Calculated properties

According to r2SCAN+rVV10, Y3Te4 (#55) has a reflectance (450 nm) of 34 %, a reflectance (550 nm) of 29 %, a reflectance (633 nm) of 22 % and a reflectance (650 nm) of 21 %.
At the r2SCAN level, LaMgSn (#129) shows an interband ε2 (3 eV) of 18 and an interband ε2 (5 eV) of 7.8.
According to r2SCAN, Y2NbPt3Si4 (P-4m2) has a states at the Fermi level of 0.33 per eV per atom.
According to r2SCAN, CaRh2B2N (I4/mmm) has a plasma frequency of 4.82 eV, a rms Fermi velocity of 6.45 ×10⁵ m/s, a resistivity times mean free path of 15.3 ×10⁻¹⁶ Ω m², a lowest plasma frequency of 2.95 eV, a highest plasma frequency of 5.52 eV and a resistivity times mean free path along best axis of 12.0 ×10⁻¹⁶ Ω m².
At the r2SCAN level, Ca2Ga3 (#43) shows a mean Bader basin volume (Ca) of 15.1 Å³ and a mean Bader basin volume (Ga) of 27.9 Å³.
At the r2SCAN level, Ta4SnB3 (#194) shows a resistivity times mean free path along worst axis of 31.3 ×10⁻¹⁶ Ω m².
At the r2SCAN level, NiGaSi (#129) shows an interband ε2 (0.5 eV) of 48, an interband ε2 (0.75 eV) of 27, an interband ε2 (1 eV) of 12, an interband ε2 (1.25 eV) of 7.1, an interband ε2 (1.5 eV) of 6.3 and an interband ε2 (2 eV) of 6.7.
At the r2SCAN level, La6YMg (#123) shows a log moment slope with log volume of 2.64 and a hydrostatic bulk modulus of 25.2 GPa.
At the r2SCAN+rVV10 level, Ag6TcCl12 (R-3) shows a net magnetic moment of 0.00 μB per atom.
According to r2SCAN+rVV10, C10H24Ga2I6P2 (#2) has a hole mass (at 15° from c) of 1.8 m_e, a hole mass (at 27° from [110]) of 7.1 m_e and a hole mass (at 21° from [1−10]) of 22 m_e.
At the r2SCAN level, Cd2PdNpO6 (#12) shows a volume of 13.8 Å³ per atom.
According to r2SCAN+rVV10, Tl2ZnSnSe4 (#121) has a formation energy of -0.57 eV per atom.
At the r2SCAN level, Y5IrZn4 (#123) shows a volume of 22.0 Å³ per atom.
According to r2SCAN with spin–orbit coupling, PbVSbO6 (#149) has a valence spin splitting of 0.00 meV and a conduction spin splitting of 0.00 meV.
At the r2SCAN level, SrCaPd10 (Pmmm) shows a unscreened plasma energy of free electrons of 4.61 eV, a least unscreened plasma energy over polarisations of 4.18 eV, a lowest plasmon of 7.64 eV, a plasmonic quality −ε1/ε2 at 633 nm of 0.57, a sunlight absorbed by an opaque piece of 34 % and a daylight through a 10 nm film of 27 %.
According to r2SCAN, HoZnIn (P63/mmc) has a states at the Fermi level of 0.58 per eV per atom.
According to r2SCAN, Y4Pd3Au (#25) has a mean Bader basin volume (Y) of 16.2 Å³, a mean Bader basin volume (Pd) of 28.7 Å³ and a mean Bader basin volume (Au) of 30.8 Å³.
According to r2SCAN, La10In3Te3 (#189) has a mean Bader charge (La) of 1.00 e, a mean Bader charge (In) of -1.82 e and a mean Bader charge (Te) of -1.53 e.
At the r2SCAN level, ZrVMn (Amm2) shows a nearest neighbours (V–V) of 2.51 Å, a nearest neighbours (V–Mn) of 2.55 Å, a nearest neighbours (Zr–V) of 2.97 Å and a nearest neighbours (Zr–Mn) of 2.98 Å.
At the r2SCAN+rVV10 level, ordered Cd0.5Zn0.5Te0.75Se0.25 (#5) shows a gap slope with pressure of 66.5 meV/GPa, a computed gap slope with log volume of -3.33 eV, a computed least direct gap slope with log volume of -3.33 eV and a hydrostatic bulk modulus of 50.2 GPa.
At the r2SCAN level, Ba2CaAg6 (#191) shows an elastic constant (C11) of 76.7 GPa, an elastic constant (C12) of 45.4 GPa, an elastic constant (C13) of 25.7 GPa, an elastic constant (C33) of 37.6 GPa and an elastic constant (C44) of 16.5 GPa.
At the r2SCAN level, SrPt5Ga2 (#71) shows a mean Bader basin volume (Sr) of 17.3 Å³, a mean Bader basin volume (Pt) of 20.3 Å³ and a mean Bader basin volume (Ga) of 11.6 Å³.
At the r2SCAN level, calcium hafnium sulfide (#62) shows a bulk over shear modulus of 1.75, a longitudinal sound speed of 5.37 km/s, a transverse sound speed of 3.06 km/s, a mean sound speed of 3.40 km/s, a Debye temperature of 362 K and a minimum lattice thermal conductivity of 0.82 W/(m K).
At the r2SCAN level, LaRhSi (#14) shows an absorption of a small sphere in water (400 to 700 nm) of 13 μm²/μm³ and an absorption of a small sphere in water (700 to 1350 nm) of 4.7 μm²/μm³.